Computed values

zirconium mercury oxide Zr3HgO (Pm-3m) by DFT (PBEsol) -> volume per atom 17.3 A^3/atom
Ca9Ge3O2 (P-3m1) by DFT (r2SCAN) -> shear modulus G 45 GPa, Young's modulus E 105 GPa
hafnium tin oxide HfSnO4 (Cmmm) by DFT (r2SCAN) -> formation energy from the elements -2.81 eV per atom
Ca-Pd-Bi compound Ca2Pd2Bi (Immm) by Meep, on r2SCAN -> wire-grid polarizer extinction ratio at 248 nm 21.4 dB, transmission of the wire grid at 248 nm 44 %